DFT results

Crystal  System  Functional  Remark  Result
substrate-free Hf0.5Zr0.5O2 film with a thickness of 8 cation layers, cut parallel to the (001) plane of the polar Pca21 crystal  polar c axis, alternating Hf and Zr planes, 2 H2O adsorbed on each surface per 26 Å² cell, surfaces labeled by the as-cut polarization  one-shot HSE06 on r²SCAN+rVV10 orbitals and geometries  not checked against measurements; the film left that phase as it relaxed, and what it became depends on the search; sensitive to the arrangement of H; the k-mesh can miss a band edge  IE (positive polar face) 5.77 eV; ionization energy of the negative polar surface 5.77 eV; E_vac − E_CBM at the positive polar face 0.62 eV; electron affinity (negative polarization face) 0.62 eV; theoretical energy band gap (counting any surface states) 5.15 eV
freestanding (110)-oriented tetragonal ZrO2 (P42/nmc) thin film with a thickness of 8 cation layers  indexed with a = 3.6 Å, b = 3.6 Å, c = 5.2 Å, 2 × (O → 2 F) per 26 Å² surface cell on each side  one-shot HSE06 on r²SCAN+rVV10 orbitals and geometries  not checked against measurements; it may have no barrier to the lower form; only metastable; the k-mesh can miss a band edge  ionisation potential averaged over the two faces 8.70 eV; electron affinity averaged over both surfaces 2.99 eV; theoretical energy band gap (counting any surface states) 5.71 eV